HSE06 on r2SCAN geometries run on amorphous oxide of In and Ga in the atomic ratio 3:1, O atom (bonded to 4 In; 2.99 Å from the defect) at interstitial H (charge +1; as a hydroxyl; nearest metals In at 2.4 Å, In at 2.6 Å, Ga at 2.8 Å, In at 2.8 Å and In at 3.0 Å) (remark: such values missed their lab check; a learned potential made the glass; includes a lasting rearrangement of the glass) finished: ¹⁷O quadrupole coupling constant (C_Q) = 2.02 MHz
HSE06 run on cubic SrTiO3 [Pm-3m], interstitial Pd (remark: a lower state may be missing; this method missed its lab check on levels) finished: no-phonon line energy for hole trapping by the defect in charge state +1 = 2.76 eV, relaxation energy for hole capture in charge state +1 = 1.33 eV, mean phonon energy of the q → q + 1 hole-capture transition with q = +1 = 63 meV, S (Huang–Rhys, lower bound) for h⁺ capture at q = +1 = 21.1, classical hole capture barrier (q = +1) = 0.38 eV, emission maximum assuming radiative hole capture by a center of charge +1 = 1.43 eV
rev-vdW-DF2 run on Si3H8* dissociation into SiH3SiH2SiH2* and H* on the Si-terminated (112) surface of tetragonal WSi2 with 6.4 preadsorbed Br atoms per nm², lateral cell area: 1.24 nm² (remark: this method missed its lab check on clean surfaces' barriers; the surface itself rearranges; the layer has a lower arrangement that the search missed; the layer rearranges into a higher form than its reference, and a lower one may exist; the saddle is mainly another motion than the bond's breaking) finished: E_TS − E_IS, with the adsorbed reactant as initial state = 1.12 eV
LDA run on wurtzite MgO in which 4 Mg atoms are replaced by Zn, in 16 formula units, disorder modeled by one quasirandom supercell at zero stress (remark: not checked against measurements; the wurtzite cell's phonons weren't tested) finished: relative energy with respect to the NaCl-type structure = 105.3 meV per formula unit
harmonic transition-state theory on RPBE//rev-vdW-DF2 run on reaction Rh(C2H4)2(acac)* → Rh(C2H4)2* + acac* on Rh(211) precovered with 7.3 CO per nm², 1.78 nm² cell, acac: acetylacetonate (remark: the barrier may be far too high, as the path may not begin at the reactant's lowest pose; a lower path may have been missed; may be too fast, as any rise to the separated fragments isn't counted) finished: decadic logarithm of the reactive sticking coefficient at 300 °C in the absence of blocking by the layer = -33.2
PBE0-D3(BJ)/SMD//B3LYP-D4 run on H3PO4-induced Si–C bond rupture in Si(OH)2F-CH2SiH3 (a molecular model of SiC or SiCO) in aqueous media, microsolvated by 3 extra waters, 1 mol/L etchant, associative route (remark: this method missed its lab check; the change with temperature is unreliable) finished: log10 of the reaction rate per bond in 1/s from the Eyring equation at 80 °C with 1 M etchant = -11.2, log10 of the reaction rate per bond in 1/s from the Eyring equation at 160 °C with 1 M etchant = -8.9
r2SCAN ΔSCF on r2SCAN+rVV10 geometries run on hydroxylated hexagonal La2O3(0001), with 10.0 OH per nm², surface O atom (bonded to 3 La, and to Zr of the adsorbate; 0.9 Å below the adsorbate-free surface's top heavy atom) beside the adsorbed product of the step O-H* + ZrCl4 → O-ZrCl3* + HCl, coverage 0.83 per nm² (remark: its lab check passed, but had no case like this; one of several forms of this termination; the surface is metastable, as it has a lower form; the product may have lower forms; a little less sure, as it converged slowly) finished: O 1s binding energy (referenced to the vacuum level of the adsorbate-free surface, calibrated to one measured line) = 533.16 eV
RPBE on rescaled r2SCAN geometries run on HfB2 [P6/mmm], neutral B vacancy, removed B referred to the pure element (remark: not checked against measurements) finished: formation enthalpy = 2.7 eV
r2SCAN + T-matrix and Boltzmann transport run on rutile SnO2 [P42/mnm], Co on Sn's site, neutral, 1 unpaired electron, 1e20 defects/cm³, averaged over directions (remark: this method missed its lab check; leaves out scattering by the defect's spin or reorientation) finished: phonon thermal conductivity at 300 K with the defect's mass mismatch but unchanged force constants = 42.9 W m⁻¹ K⁻¹, phonon thermal conductivity at 300 K with defect-induced force-constant changes but no mass difference = 40.9 W m⁻¹ K⁻¹
rev-vdW-DF2 run on dissociation of adsorbed CH3CH2CH2CH2 into adsorbed CH3CH2CH2CH and H on Ir(100) finished: stretched C-H bond length in the TS geometry (bond breaking) = 1.52 Å, modulus of the imaginary harmonic frequency of the transition structure on a rigid slab = 684 cm^-1, net adsorbate charge at the transition state from Bader analysis = -0.08 e, change in forward activation energy on including zero-point energy = -0.08 eV
HISS run on interstitial Si near the interface of HfO2/SiO2 on Si(001), 1.3 Å into the amorphous HfO2 from interface 2, the first interface of SiO2 with HfO2, bonded to 1 Hf + 3 O at charge +2, bonded to 3 O + 1 Si at charge 0, Fermi level at the VBM of Si, against Si (remark: one site in one model; not checked against measurements) finished: formation energy (q = 0) = 2.84 eV
r2SCAN with semicore states run on amorphous In-Ga-Zn oxide (In:Ga:Zn = 2:3:1), O atom (bonded to 2 Ga and 1 Zn at 1.82 to 2.04 Å), defect-free, quenched sample 6 (remark: such values missed their lab check; a learned potential made the glass) finished: ¹⁷O quadrupole coupling constant (C_Q) = 5.54 MHz
optB88-vdW//rev-vdW-DF2 run on decomposition of Si3H8* to SiH3SiH2* + SiH3* on t-MoSi2(112) with Si termination and a precoverage of 6.5 Br/nm², lateral cell area: 1.24 nm² (remark: not checked against measurements; the surface itself rearranges; the layer rearranges into a higher form than its reference, and a lower one may exist; the layer has a lower arrangement that the search missed) finished: Δ_rE for separately adsorbed species = 0.14 eV
r2SCAN on HSE06 geometries run on alpha-Al2O3 [R-3c, no. 167], nickel on the aluminum site (NiAl), charge -1, spin 1, about C3 symmetry, nucleus: Al with 6 O at 1.83 to 2.01 Å, 2.76 Å from the atom with the most spin, mean of 3 alike (remark: the isotropic part lacks core polarization) finished: ²⁷Al isotropic hyperfine coupling constant = -1.78 MHz, b(²⁷Al) = (A_∥ − A_iso)/2 = 0.85 MHz
binary-encounter-Bethe (BEB) theory on G0W0 levels//ωB97X-D3(BJ) run on gaseous SnHMe2, name: hydridodimethyltin (remark: not checked against measurements) finished: electron-impact ionization rate constant (Maxwellian EEDF, T_e = 2 eV) = 6.4e-16 m³/s, electron-impact ionization rate constant (Maxwellian EEDF, T_e = 3 eV) = 4e-15 m³/s, electron-impact ionization rate constant (Maxwellian EEDF, T_e = 5 eV) = 2.1e-14 m³/s, electron-impact ionization rate constant (Maxwellian EEDF, T_e = 10 eV) = 9.6e-14 m³/s
r2SCAN+rVV10 run on ZrO2:N,Cl in the polar Pca21 orthorhombic phase, 1.56% N and 1.56% Cl anion-site substitution, Zr32O62NCl periodic cell, no epitaxial constraint, relaxed lattice finished: calculated density = 6.002 g/cm3, effective polar phonon frequency = 303 cm^-1
ωB97M-V/SMD//B3LYP-D4 run on attack of HF2⁻, accompanied by NH4⁺, that cleaves the Si–Ge bond of SiH3-GeH3 (a molecular model of SiGe) in water, 3 extra explicit H2O, [preassociated etchant] = 1 M, associative mechanism (remark: this method missed its lab check) finished: electronic energy of the pre-reaction complex with respect to the separated reactants = -20.6 kJ mol⁻¹, electronic energy of TS1 (Si–F bond formation and 2 H transfers) relative to the separated reactants = 22.9 kJ mol⁻¹, relative electronic energy of the first intermediate (adduct, separated reactants = 0) = 9.1 kJ mol⁻¹, electronic energy of the bond-cleaved second intermediate (new substituent at the center) measured from the reactants at infinite separation = 25.4 kJ mol⁻¹, electronic energy ΔE of the third TS (transfer of H) measured from the isolated reactants = 37.0 kJ mol⁻¹, electronic energy of the product complex relative to the isolated reactants = -109.6 kJ mol⁻¹
r2SCAN run on TaN [P-62m], Si migration by the interstitial mechanism (remark: not checked against measurements) finished: energy of the true interstitial relative to the lowest-energy configuration, in which it occupies a host site = 2.43 eV
TASK run on interstitial hydrogen near the interface of a HfO2/SiO2 stack on Si0.75Ge0.25(001) strained to the Si lattice, 1.4 Å from the upper (001) face of Si0.75Ge0.25, interface 1, into amorphous SiO2, bonded to 2 Si (charge +1) or 1 Si (charge -1) (remark: one site in one model; one charge is only metastable; its rebonding leaves an atom further out short of a bond; its depth differs with its charge; the same calculation in HSE06 missed its lab check) finished: ε(+1/0) − E_VBM, Si0.75Ge0.25 = -0.07 eV
PBEsol ΔSCF on r2SCAN+rVV10 geometries run on amorphous InGaZnO4 with a surface OH density of 6.9 nm⁻², C atom (in C4H13HfN2O; bonded to 3 H and N; one of 4 alike) of the adsorbed product of the step O-Hf(NMe2)3* + H2O → O-Hf(NMe2)2(OH)* + HNMe2 (earlier: Hf(NMe2)4 binds at O-H and loses NMe2 as HNMe2), areal coverage of 0.86 per square nanometer (remark: its lab check passed, but had no case like this; one small patch, and a learned potential made the glass; the surface is metastable, as it has a lower form; the product may have lower forms) finished: C 1s binding energy (referenced to the vacuum level of the adsorbate-free surface, calibrated to one measured line) = 290.50 eV
HISS run on N_O point defect close to the interface of amorphous HfO2 on amorphous In3GaZn2O8, in the amorphous In3GaZn2O8, 6.4 Å away from interface 1 (remark: one site in one model; shallow levels aren't counted; includes a wider rearrangement of the stack; a more oxidized form may be more stable; its depth differs with its charge) finished: equilibrium trap charge state with E_F at E_v of a-In3GaZn2O8 = 5 e
r2SCAN+rVV10 run on 2-atom Nb cluster on hydroxylated monoclinic HfO2(-111), with 2.3 terminal OH and 2.3 bridging OH per nm² (remark: this method missed its lab check; reactions weren't searched for, so a lower one may exist) finished: energy difference E(surface bonds broken) − E(lowest intact form) = -0.35 eV
ωB97X-D3(BJ) run on the transition state of the gas-phase protolysis Co(CH2CHCH2)(CO)3 + H2O2 → Co(OOH)(CO)3 + CH3CHCH2, triplet path finished: H-C distance (forming bond) = 1.40 Å, Mayer bond order of the forming H-C bond = 0.53
HSE06 on r2SCAN geometries run on amorphous oxide of In and Ga in the atomic ratio 2:1, O atom (bonded to 3 In and 1 Ga; 3.33 Å from the defect) at interstitial H (charge -1; as H on metal; nearest metals In at 1.9 Å, In at 2.0 Å, In at 2.3 Å, Ga at 3.2 Å and In at 3.3 Å) (remark: such values missed their lab check; a learned potential made the glass; usually not the lowest form at this charge) finished: ¹⁷O quadrupole coupling constant (C_Q) = -2.77 MHz